{"formula": "CrAgAl2", "sg": "P4/mmm", "xc": "r2SCAN", "largest atomic magnetic moment [Bohr magnetons]": 2.78, "J_s [T]": 0.23, "spin polarization ratio at the Fermi energy (absolute value) [%]": 15, "E(lowest non-FM order) − E(FM) [meV per magnetic atom]": -32}
{"formula": "AsTeCl", "sg": "P3c1", "xc": "r2SCAN+rVV10", "V/N [Å3/atom]": 28.1}
{"formula": "Ti4CdB6", "sg": "P-6m2", "xc": "r2SCAN", "V/N [Å3/atom]": 10.5}
{"formula": "HfRu₂Se₆", "sg": "Pmn2₁", "xc": "r2SCAN+rVV10", "formation energy [eV per atom]": -0.79}
{"formula": "NiIn₃O₆", "sg": "P1̄", "xc": "r2SCAN+U", "formation energy [eV per atom]": -1.64}
{"formula": "NaFeCuAsTe", "sg": "P3m1", "xc": "r2SCAN", "magnetisation with non-collinear order allowed [T]": 0.00, "stabilization energy of the lowest collinear or noncollinear state relative to the ferromagnet [meV per magnetic atom]": 321}
{"formula": "AlSnAsO₄", "sg": "Pmc2₁", "xc": "r2SCAN+rVV10", "V/N [Å3/atom]": 13.1}
{"formula": "tantalum monofluoride", "sg": "P1̄", "xc": "r2SCAN", "formation energy [eV per atom]": -2.04}
{"formula": "Sr₃Ca₅Mn₈O₂₄", "sg": "Pmc2₁", "xc": "r2SCAN+U", "calculated band gap E_g [eV]": 1.03}
{"formula": "Rb₃IrO₄", "sg": "I4/mmm", "xc": "HSE06", "calculated E_g^dir [eV]": 1.78}
{"formula": "Bi₂Sn₂O₅", "sg": "P2₁", "xc": "r2SCAN+rVV10", "formation energy [eV per atom]": -1.50}
{"formula": "monoclinic arsenic triselenide", "measured": "density 4.85 g/cm³ (monoclinic, single crystal, 293 K)", "xc": "r2SCAN+D4", "ρ_calc [g/cc]": 4.83, "signed distance to the hull of all other phases (positive above) [meV/atom]": -32}
{"formula": "Rh₂SiSe₅", "sg": "P1̄", "xc": "r2SCAN+rVV10", "ρ_calc [g/cc]": 6.40, "signed distance to the hull of all other phases (positive above) [meV/atom]": 118, "cohesive energy per atom [eV per atom]": 4.17}
{"formula": "Mn₃Rh₄Ge", "sg": "R3̄m", "xc": "r2SCAN", "bulk modulus B_0 [GPa]": 175}
{"formula": "Fe7CoAlSn", "sg": "R3m", "case": "compare: mixture", "xc": "PBEsol against the same mixture relaxed again", "E(compound) − E(competing-phase mixture) in PBEsol [meV/atom]": 20}
{"formula": "AlGe₄N₅", "sg": "Cmc2₁", "xc": "r2SCAN", "formation energy [eV per atom]": -0.30}